First-principles data

At the HSE06 hybrid DFT level, TaAl3Y2Sr2O12 (P1, No. 1) shows a calculated bandgap of 5.44 eV.
At the r2SCAN meta-GGA level, YMn2CmO3Se2 (C222) shows a volume per atom of 17.3 Å3/atom.
According to r2SCAN meta-GGA, the (103) surface of LuMnCoSi2 (P4/nmm) has a surface energy γ of 1.75 J m-2.
According to r2SCAN+rVV10, AlGaMnTe3Se (P2, No. 3) has a highest magnetic moment on any atom of 4.35 Bohr magnetons, a μ_0M_s of 0.00 T and an energy advantage of parallel spin alignment over the best alternative arrangement of -8 meV per magnetic atom.
According to HSE06 hybrid DFT, MoNbBa2O6 (Fm-3m, No. 225) has a highest magnetic moment on any atom of 1.54 Bohr magnetons, a μ_0M_s of 0.00 T and an energy advantage of parallel spin alignment over the best alternative arrangement of -116 meV per magnetic atom.
At the r2SCAN meta-GGA level, Ir2Cr (Cmcm, No. 63) shows a volume per atom of 13.7 Å3/atom.
According to r2SCAN meta-GGA, In2CaO2 (Ibam, No. 72) has a formation energy of -1.67 eV atom⁻¹.
According to r2SCAN meta-GGA, Ti5Si2O (C2/m, No. 12) (remark: the magnetic order is undecided) has a magnetic moment per atom of 0.10 Bohr magnetons per atom.
According to r2SCAN meta-GGA, CaCu5-type Fe5Y has a formation energy of 0.01 eV atom⁻¹.
According to r2SCAN meta-GGA, the (0001) Co2NdCa surface (R3m, No. 160) has a surface energy γ of 0.43 J m-2.
At the r2SCAN+U level, PdTiO2 (Pmma) shows a formation energy of -2.37 eV atom⁻¹.
According to r2SCAN meta-GGA, AgMn5Ge4 (Pbcm, No. 57) has a formation energy of -0.08 eV atom⁻¹.